Simulation summary

crystal, space group, functional, K0 [GPa]
ZnRh2O4, Fd-3m, r²SCAN+rVV10, 207
Cs2Te2, P63/mmc, r²SCAN+rVV10, 11
copper zinc silicon sulfide, Pmn21, r²SCAN+rVV10, 90
MgCu6Al6, Immm, r2SCAN, 120